{"compound": "CsRbTiS3", "space_group": "C2/m", "method": "r2SCAN+rVV10", "energy above the ground-state hull [meV atom⁻¹]": 23, "E_coh [eV atom⁻¹]": 4.24, "calculated density [g cm⁻³]": 3.10}